DFT results

According to r2SCAN meta-GGA, ordered Cs0.75Rb0.25CO [Amm2, no. 38] (remark: doubtful: the cell and its end members may not have kept one structure) has an enthalpy of mixing ΔH_mix from the I4/mmm end members CsCO and RbCO of 6.923 meV per atom.